Calculated properties

compound, case, theory, remark, "EB of occupied level 6 (numbered from the HOMO, degenerate levels grouped) [eV]"
gaseous PH2Me, name: methylphosphine, G0W0@ωB97X-D3(BJ)//ωB97X-D3(BJ), not checked against measurements, 23.5